First-principles data

Q: What does DFT-HSE06 give for the Si_2Ge≡Ge• dangling bond with added Cl, near the SiO2/relaxed Si0.5Ge0.5(001) interface (1.4 Å into the Si0.5Ge0.5 from interface 1) (remark: one site in one model; shallow levels aren't counted; a lower structure may be missing)?
A: The defect charge q stable over the whole Si0.5Ge0.5 bandgap is 0.00 e.